According to PBE0, In2AsP [P-4m2, No. 115] has a computed electronic band gap of 1.27 eV. According to AM05, HfZrN2 [P-3m1, No. 164] (remark: doubtful: it includes the strain energy of another functional's geometry) has a formation energy from the elements of -1.50 eV/atom. At the GGA-PBE level, Pb2ZnSTe2 [P3m1, No. 156] shows a formation energy from the elements of -0.31 eV/atom. According to GGA-PBEsol, GeSiO4 [I-4, No. 82] (+1% [001] uniaxial strain) has an energy difference ΔE with respect to the unstrained lattice of 0.200 meV atom⁻¹ and a stress along the uniaxial loading direction (positive for tension) of 0.482 GPa. At the r²SCAN level, cubic perovskite calcium manganite shows a length of lattice vector a of 3.727 angstrom, a calculated density of 4.586 g/cm3, a mean nearest-neighbor separation of 2.018 angstrom, a shortest center-to-vertex distance in the Mn coordination polyhedron of 1.864 angstrom and a maximum first-shell bond length around manganese of 1.864 angstrom. At the GGA-PBEsol level, tungsten trisulfide (WS3) [P4/ncc, No. 130] shows an average volume per atom of 24.1 Å3/atom. At the WC level, SnPb2Si3Ge6 [P31m, No. 157] shows an average volume per atom of 25.6 Å3/atom. At the GGA-PBE level, Li2AlBZrO6 [R3m, No. 160] (remark: doubtful) shows a unit cell dimension c of 16.71 angstrom.